{"formula": "Pca2_1 Hf0.5Zr0.5O2 (011) slab in vacuum (8 cation layers)", "case": "polar axis c, Hf and Zr in alternate planes, at -3% biaxial strain, bare, faces named by its polarization as cut", "xc": "r²SCAN+rVV10", "remark": "not checked against measurements; the film left that phase as it relaxed, and what it became depends on the search", "d_7,8 (cation layers numbered from the P+ surface) [Å]": 1.231}
{"formula": "a free-standing (101) film of 8 cation layers cut from polar orthorhombic (Pca21) ZrO2", "case": "polar axis c, with 2 H2O taken up on each face and 1 × (H⁺ taken off on the positive face and H⁺ added on the negative face) per 37 Å² cell", "xc": "r²SCAN+rVV10", "remark": "not checked against measurements", "d_7,8 (cation layers numbered from the P+ surface) [Å]": 1.785}